MnP-type nickel monosilicide, helium hopping between interstitial positions, path: the lowest for long-range travel along one line / DFT-PBEsol (remark: not checked against measurements) / migration barrier 1.06 eV / volume of migration, defined as +∂E_m/∂p 3.4 Å3 / dE_m/dε for in-plane biaxial strain, (001) plane (ε > 0 in tension) -30 meV/% / strain derivative of the migration barrier for uniaxial stress along [100] (tensile strain positive) -22 meV/%
gaseous HfI(NMe2), name: (dimethylamido)iodohafnium / ωB97M-V//ωB97X-D3(BJ) / hafnium 6s content of the orbital vacated by vertical electron removal 54 % / hafnium 5d content of the orbital vacated by vertical electron removal 37 % / fraction of the vertically ionized orbital outside the occupied free-atom shells 5 % / RMS radius of the orbital vacated by vertical ionization 1.9 Å
P on Si's site near the interface of HfO2/SiO2 on Si0.75Ge0.25(001) strained to Si, 3.1 Å into the Si0.75Ge0.25 from interface 1, the upper (001) face of Si0.75Ge0.25 against SiO2 / DFT-HSE06 (remark: one site in one model; shallow levels aren't counted) / charge state stable throughout the band gap of Si0.75Ge0.25 1 e
an O vacancy with 2 N in place of 2 O beside it near the interface of amorphous HfO2 on amorphous In2O3, 0.6 Å into the amorphous In2O3 from interface 1 / DFT-HSE06 (remark: one site in one model; the defect moves or rebonds away from this site; this method missed its lab check) / isotropic N-14 hyperfine coupling constant of the atom with the largest spin density, charge state +3 25.9 MHz
hydroxylated α-Al2O3(0001), with 15.3 bridging OH per nm², reaction O-H* + Hf(NEtMe)4 → O-Hf(NEtMe)3* + HNEtMe (first ligand exchange), 1.37 nm² cell / HSE06-D3(BJ)//r2SCAN+rVV10 (remark: not checked against measurements) / adsorption energy before reaction (negative if bound) -1.45 eV / reaction energy at the most stable site found, from separated reactants to separated products -2.41 eV / reaction energy ΔE, separated reactants → adsorbed products (before desorption) -0.97 eV
3C-carborundum (space group F-43m, No. 216), substitutional selenium impurity at the carbon site (SeC), charge +2, no free-carrier scattering, 1e20 defects/cm³ / r2SCAN + T-matrix and Boltzmann transport (remark: this method missed its lab check on dopants that give free carriers; the defect's scattering is probably a little low) / defect contribution to the mean phonon scattering rate at 2 THz 0.51 ns⁻¹ / defect contribution to the mean phonon scattering rate at 3 THz 3.9 ns⁻¹ / defect contribution to the mean phonon scattering rate at 4 THz 28 ns⁻¹ / defect contribution to the mean phonon scattering rate at 6 THz 300 ns⁻¹ / defect contribution to the mean phonon scattering rate at 8 THz 100 ns⁻¹ / defect contribution to the mean phonon scattering rate at 12 THz 99 ns⁻¹
CH3I adsorbate on Ir(111) / r2SCAN+rVV10//rev-vdW-DF2 (remark: the same calculation in rev-vdW-DF2 missed its lab check on binding energies) / harmonic Gibbs free energy of adsorption at 10 Pa and 200 °C -0.11 eV / harmonic Gibbs free energy of adsorption at 10 Pa and 300 °C 0.11 eV / harmonic Gibbs free energy of adsorption at 10 Pa and 400 °C 0.34 eV
amorphous InGaZnO_x (In/Ga/Zn molar ratio 1/3/2), O atom (bonded to 1 In, 1 Ga and 2 Zn; 2.62 Å from the defect) at interstitial H (charge +1; as a hydroxyl; nearest metals Ga at 2.4 Å, Zn at 2.6 Å, In at 2.6 Å, Ga at 2.7 Å and Zn at 2.9 Å) / DFT-r2SCAN (remark: not checked against measurements; a learned potential made the glass; without the cell's charged background, about 0.2 eV higher per unit of positive charge; with the core hole its sign may differ) / O 1s binding energy shift in the initial-state approximation, relative to the O mean in the pristine film 0.47 eV / O 1s binding energy shift in the initial-state approximation, relative to the same atom without the defect 0.01 eV
bare Mo(110), diethyl disulfide adsorbed, 1.12 nm² cell / RPBE//r2SCAN+rVV10 (remark: not checked against measurements) / energy of molecular adsorption, with negative values meaning bound -0.69 eV
GeSi3 (space group P-4m2, No. 115), substitutional tellurium impurity at the germanium site (TeGe), an ordered alloy / DD-RSH-CAM / nearest-neighbour Te–Si distance, charge state 0 2.60 Å / Te displacement from the ideal lattice site, charge state 0 0.18 Å
AlHCl2 adsorbate on Co(0001) / RPBE//rev-vdW-DF2 (remark: the same calculation in rev-vdW-DF2 missed its lab check; a bond is so stretched that an adsorbate may be little more than its pieces; some starts fell apart, so it may be short-lived) / energy of adsorption (negative = exothermic) -0.57 eV / formation energy w.r.t. Al(s) + HCl(g) + H2(g) -2.19 eV
amorphous InGaZnO4 with a low mass density of 5.53 g cm⁻³, In atom (bonded to 4 O; 3.29 Å from the defect) at an O vacancy holding one H (charge -1; as H on metal; the missing O was bonded to 1 In, 1 Ga and 2 Zn; nearest metals Ga at 1.9 Å, Zn at 2.0 Å, In at 2.2 Å, Zn at 2.7 Å and Ga at 3.5 Å) / LAK on r2SCAN geometries (remark: such values missed their lab check, which had only other elements; a learned potential made the glass; it may ionize in a larger cell; metals trap two of the electrons, and in HSE06 such forms are almost never as stable as charge +1) / quadrupole coupling constant C_Q of ¹¹⁵In -192 MHz
single gas-phase pair of neutral Mn and Ag atoms, lowest electronic state found, classical scattering by the repulsive part of the potential, Ag striking Mn at rest, by laboratory energy / scalar-relativistic r2SCAN (remark: not checked against measurements) / nuclear stopping cross section per target atom at a projectile energy of 296 eV 544 eV Å² / nuclear stopping cross section per target atom at a projectile energy of 889 eV 998 eV Å² / nuclear stopping cross section per target atom at a projectile energy of 2963 eV 1840 eV Å² / nuclear stopping cross section per target atom at a projectile energy of 8890 eV 2960 eV Å²
gaseous SiCl2(SMe), name: dichloro(methanethiolato)silicon / ωB97M-V//ωB97X-D3(BJ) / energy of the relaxed cation relative to the cation at the neutral geometry -1.20 eV / ΔE for anion relaxation from the neutral equilibrium structure -1.00 eV
CaRu2Ge2 (space group I4/mmm, No. 139), r2SCAN structure / DFT-r2SCAN / Sharvin conductance per unit area through the (001) plane 0.189 ×10¹⁵ S/m² / Sharvin conductance per unit area through the (100) plane 0.351 ×10¹⁵ S/m² / Sharvin conductance per unit area through the (110) plane 0.343 ×10¹⁵ S/m² / Sharvin conductance per unit area through the (101) plane 0.343 ×10¹⁵ S/m² / Sharvin conductance per unit area through the (111) plane 0.340 ×10¹⁵ S/m²
interstitial H at the metastable form of the coincidence interface of C54 TiSi2(001) with N-terminated TiN(111), one solute atom per 1.38 nm², matched at 7:19 surface cells, rotated by 4.2°, TiN strained by -3.1% and -3.6%, with a the shortest axis and c the longest / DFT-r2SCAN (remark: not checked against measurements; an idealized interface, with no sites tried inside the TiN; the clean interface may be only metastable; the fracture surfaces are metastable; the host has moments that may be an artifact; the conductor would break within itself first) / free-surface segregation energy from an interstitial site in bulk TiSi2 (negative if bound), solute on the TiSi2 fracture surface -1.66 eV
hydrogen interstitial defect in amorphous In-Ga-Zn oxide of metal composition In:Ga:Zn = 1:1:2, 162-atom sample no. 1, Fermi level at the conduction band minimum, against ½H2 / DFT-r2SCAN (remark: a learned potential made the glass; not checked against measurements) / formation energy E^f[X^q] of the lowest-energy site, q = +1 -1.13 eV / formation energy at the most stable site in charge state -1 (hydride only at charge -1) 0.74 eV
Al3Nb (niobium trialuminide) (space group I4/mmm, No. 139), substitutional nickel impurity at the aluminum site (NiAl), the 2b Al site, D022 structure / RPBE (remark: it's magnetic in only some functionals) / Ni defect site moment along the supercell's total magnetic moment 0.00 Bohr magnetons
clean Pt(111), reaction Hf(NMe2)4 → C8H23HfN4* + H* (by C-H scission; Hf(NMe2)4 = tetrakis(dimethylamido)hafnium) at a full inhibitor layer of acetylacetone (enol) (bound by Hacac → C5H7O2* + ½ H2; 2.4 per nm²), 1.67 nm² cell, gas at 10 Pa / transition-state theory on r2SCAN+rVV10 (remark: not checked against measurements; with estimated vibrations) / log10(A / s⁻¹) for the reaction from the adsorbed state at 250 °C 13.1 / base-10 logarithm of the unimolecular rate constant from the adsorbed state in s⁻¹ at 250 °C 7.9
acid-hydrolytic rupture of the Si–N linkage of Si(NH2)3-N(SiH3)2 (a molecular model of silicon nitride) by H3O⁺ in aqueous media, 3 further explicit waters, etchant at 1 mol/L, associative path / ωB97M-V/SMD//B3LYP-D4 (remark: this method missed its lab check) / electronic energy of the product complex relative to the isolated reactants -186.2 kJ/mol
AlN (aluminium nitride), substitutional ruthenium impurity at the aluminum site (RuAl), net spin 0 μB at charge +1 and 1 μB at charge 0 / DFT-HSE06 / mass-weighted displacement ΔQ between charge states +1 and 0 1.30 amu^½ Å / maximum displacement of any atom between the q = +1 and q = 0 geometries 0.16 Å
O at the Σ13 (320)[001] symmetric tilt grain boundary in fcc Cu, one solute atom per 0.69 nm² / RPBE (remark: only its sign in r2SCAN was checked against measurements) / Rice-Wang change in work of separation per solute atom, solute left in its as-cleaved position (negative if embrittling) -0.64 eV
tetragonal (P42/nmc) phase of HfO2 doped with Sc on 12.5% of cation sites, with 3.12% of the O sites vacant for charge compensation, clamped to the polar phase's (111) plane at 0% biaxial strain, in its own lowest orientation, one quasi-random Hf28Sc4O62 cell / HSE06 on r2SCAN+rVV10 geometries (remark: not checked against measurements; the tetragonal cell is distorted, and is tetragonal only on average) / calculated band gap (counting any defect levels) 5.9 eV
the gas-phase reaction TaEt5 + HF → TaEt4F + C2H6 / ωB97M(2)//PBE0-D3(BJ) / 298 K reaction enthalpy -212.3 kJ/mol
single Y atom on freestanding monolayer h-BN with a divacancy, where it lands, in a periodic sheet of 70 atoms / r2SCAN+rVV10 / absolute HOMO level on the vacuum scale, atom side -3.18 eV / lowest unoccupied molecular orbital (LUMO) energy with respect to the vacuum on the atom's side of the sheet -2.56 eV
cleavage of the Si–O bond by aqueous OH⁻ in the Si(OH)3-OSiF3 cluster model of SiO2, 3 further explicit waters, etchant at 1 mol/L, an alternative to the lowest path found, associative path / ωB97M-V/C-PCM//B3LYP-D4 (remark: this method missed its lab check) / largest free energy barrier at 25 °C measured from the reactants or any preceding minimum 57.0 kJ/mol
(2×1)-reconstructed Si(100) carrying one H on every dimer atom, etch step (*Si)2SiCl2 + Cl2(g) → (*Si)SiCl3 + *SiCl (Cl2 breaking the Si-Si back bond; once the site has reacted with 1 HCl), 1.18 nm² cell / r2SCAN+rVV10 / ΔZPE of adsorption before reaction 0.02 eV / reaction ZPE change, ΔZPE_rxn (product minus separated reactants) 0.04 eV
beta-trisilicon tetranitride (space group P6_3/m, No. 176), nitrogen vacancy (VN), charge -3, on the N site with 3 Si at 1.73 to 1.74 Å, atom: N with 3 Si at 1.67 to 1.87 Å, 3.0 Å from the defect / HSE06 ΔSCF on r2SCAN geometries (remark: such values missed their lab check) / N 1s binding energy shift with respect to the corresponding site in the pristine bulk -2.55 eV / N 1s binding energy minus its site-averaged value in the defect-free lattice -2.45 eV
zircon-type hafnium(IV) silicate, aluminum interstitial (Al_i) / r2SCAN with HSE06 band edges (remark: a lower state may be missing; the guest may have taken a host atom's site; the carriers may be the host's own; a charge may not be stable; the host's gap may be too narrow; the carriers probably lie mostly on the host's atoms) / (-/3-) transition level above the valence band 6.55 eV / (-/3-) transition level below the conduction band 0.69 eV
cubic boron monoarsenide (space group F-43m, No. 216), hydrogen interstitial neighboring a boron vacancy (H_i–V_B), in its lowest form at each charge / DFT-HSE06 (remark: not checked against measurements) / lowest eigenvalue of the elastic dipole tensor in charge state -1, with the Fermi level at the VBM (positive for lattice expansion) -3.9 eV / P_2 (principal elastic dipole components ordered P_1 ≤ P_2 ≤ P_3, positive = expansive), q = -1, E_F = E_VBM 2.7 eV / largest eigenvalue of the defect force-dipole tensor at charge -1, with the Fermi level at the valence band edge (positive when the defect expands the lattice) 5.8 eV
gaseous OsH4⁺, doublet, cation of: osmium tetrahydride / B2GP-PLYP-D3(BJ)//ωB97X-D3(BJ) / E_el(quartet) − E_el(doublet) 0.26 eV
amorphous In-Ga-Zn oxide (In:Ga:Zn = 10:1:1), In atom (neighbours O at 2.10, 2.11, 2.12, 2.20, 2.30 and 2.39 Å; nearest metal In at 3.15 Å; 5.21 Å from the defect) at an O vacancy (charge +1; the missing O was bonded to 3 In; nearest metals In at 1.7 Å, In at 2.1 Å, In at 2.7 Å, In at 3.0 Å and In at 3.5 Å) / HSE06 on r2SCAN geometries (remark: a learned potential made the glass; the structure isn't a minimum in HSE06; this form is never the stable one in HSE06) / N_s↑ − N_s↓ in the atom's PAW sphere 0.002 electrons / spin-up minus spin-down p occupancy of the atom's PAW sphere 0.002 electrons / d contribution to the atomic spin moment inside the PAW sphere 0.001 electrons